Compound  Space group  Case  Functional  Remark  (1+/0) level relative to the valence band maximum [eV]  (1+/0) level's depth below the conduction band minimum [eV]
PtAs2  Pa-3  Te on As's site  HSE06  further charges may be stable  0.61  0.00